We ran WC on B2 CoAl in Pm-3m and found that its density of states within about 0.2 eV of the Fermi level is 0.419 states/eV per atom and its mean Fermi velocity is 3.169 10⁵ m/s.

When Ti in Fm-3m is calculated with DFT-PBEsol, the density of states within about 0.2 eV of the Fermi level is 1.724 states/eV per atom and the mean Fermi velocity is 3.390 10⁵ m/s.

When InCu₃ in Pm3̄m (at the lattice parameters of Cu₃Ge) is calculated with WC, the density of states within about 0.2 eV of the Fermi level is 0.275 states/eV per atom and the mean Fermi velocity is 11.94 10⁵ m/s.

When TaNbC2 in P-6m2 (on the lattice of TaNbN2) is calculated with DFT (r2SCAN), the density of states within about 0.2 eV of the Fermi level is 0.477 states/eV per atom and the mean Fermi velocity is 4.683 10⁵ m/s.

We ran DFT-PBEsol on ordered Ta₀.₆Nb₀.₄P in Cm and found that its density of states within about 0.2 eV of the Fermi level is 0.162 states/eV per atom.

We ran DFT-PBEsol on BaFeCoAs2 in I-4m2 and found that its density of states within about 0.2 eV of the Fermi level is 0.576 states/eV per atom.

We ran WC on Cd2SSe in P4/mmm (+2% biaxial strain in the (001) plane) (remark: doubtful) and found that its density of states within about 0.2 eV of the Fermi level is 0.120 states/eV per atom.

We ran DFT-PBEsol on SbTiO₃ in Pm3̄m (pressurized to 4 GPa) and found that its density of states within about 0.2 eV of the Fermi level is 0.428 states/eV per atom.

We ran TPSS on antiperovskite InLu₃N and found that its density of states within about 0.2 eV of the Fermi level is 0.353 states/eV per atom.

We ran MS2 on NbTa₂N₃ in P6̄ (remark: doubtful) and found that its density of states within about 0.2 eV of the Fermi level is 0.102 states/eV per atom.

We ran vdW-DF-C09 on CuNi in Cmmm (remark: doubtful: the k-mesh, or the interpolation on it, may be too coarse) and found that its density of states within about 0.2 eV of the Fermi level is 0.876 states/eV per atom and its mean Fermi velocity is 3.286 10⁵ m/s.

We ran DFT (r2SCAN) on Sn in Pm3̄m and found that its density of states within about 0.2 eV of the Fermi level is 0.538 states/eV per atom and its mean Fermi velocity is 13.51 10⁵ m/s.

We ran DFT-PBEsol on AlGa₂N₂Sb in P3m1 (remark: doubtful) and found that its density of states within about 0.2 eV of the Fermi level is 0.215 states/eV per atom.

We ran PW91 on Sn₂Ir in Fm3̄m and found that its density of states within about 0.2 eV of the Fermi level is 0.470 states/eV per atom and its mean Fermi velocity is 7.206 10⁵ m/s.

When RuO2 in P42/mnm is calculated with DFT-PBE, the density of states within about 0.2 eV of the Fermi level is 0.571 states/eV per atom.

We ran DFT-PBEsol on Pt2Co2SiGe3 in Pm and found that its density of states within about 0.2 eV of the Fermi level is 0.220 states/eV per atom.

When ordered Co₂Hf₀.₅Zr₀.₅Si₂ in C2/m is calculated with DFT-PBE, the density of states within about 0.2 eV of the Fermi level is 0.497 states/eV per atom.

When ordered Sn₀.₁₂₅Ge₀.₈₇₅ in R3 is calculated with DFT-PBE, the density of states within about 0.2 eV of the Fermi level is 0.248 states/eV per atom.

We ran DFT (r2SCAN) on ReSSe in R3m and found that its density of states within about 0.2 eV of the Fermi level is 0.670 states/eV per atom and its mean Fermi velocity is 3.632 10⁵ m/s.

When marcasite-type NiSb₂ is calculated with DFT (LDA), the density of states within about 0.2 eV of the Fermi level is 0.408 states/eV per atom.

We ran rSCAN on InB₄As₅ in R3m and found that its density of states within about 0.2 eV of the Fermi level is 0.191 states/eV per atom.

When SrCuOS in Pmmm is calculated with DFT (r2SCAN) (remark: doubtful), the density of states within about 0.2 eV of the Fermi level is 0.270 states/eV per atom.

When TiWO5 in Amm2 is calculated with DFT-PBE, the density of states within about 0.2 eV of the Fermi level is 0.080 states/eV per atom.

When SnPdRhFe in F4̄3m (pressurized to 15 GPa) is calculated with DFT-PBEsol, the density of states within about 0.2 eV of the Fermi level is 0.975 states/eV per atom, the mean Fermi velocity is 2.660 10⁵ m/s, the spin polarisation near the Fermi level is -51.15 % and the largest spin moment on one atom is 2.836 μB.

We ran BLYP on Mo₃W₂Ta₂ in C2/m ((001) in-plane biaxial strain of -1.6%) and found that its density of states within about 0.2 eV of the Fermi level is 0.482 states/eV per atom.

We ran DFT-PBEsol on FePdCo₂ in P2₁/m and found that its density of states within about 0.2 eV of the Fermi level is 1.077 states/eV per atom, its spin polarisation near the Fermi level is -69.72 % and its largest spin moment on one atom is 2.589 μB.

When Mn3AuZn2 in Cmmm is calculated with DFT (r2SCAN), the density of states within about 0.2 eV of the Fermi level is 0.403 states/eV per atom, the spin polarisation near the Fermi level is -25.90 % and the largest spin moment on one atom is 3.966 μB.

When Al₆CuRu₂ in C2/m is calculated with optB86b-vdW, the density of states within about 0.2 eV of the Fermi level is 0.218 states/eV per atom.

We ran r²SCAN+D3(BJ) on LuIn3 in Pm-3m (remark: doubtful) and found that its density of states within about 0.2 eV of the Fermi level is 0.409 states/eV per atom.

We ran rev-vdW-DF2 on ordered Si₀.₅Ge₀.₁₂₅Sn₀.₃₇₅ in Cmm2 ((001) in-plane biaxial strain of +1.6%) and found that its density of states within about 0.2 eV of the Fermi level is 0.030 states/eV per atom.

We ran DFT-PBE on MoTaSSe₃ in P3m1 and found that its density of states within about 0.2 eV of the Fermi level is 0.443 states/eV per atom.

When Sn₂GePb in Pmm2 is calculated with PBE+D3(BJ), the density of states within about 0.2 eV of the Fermi level is 0.154 states/eV per atom and the mean Fermi velocity is 6.075 10⁵ m/s.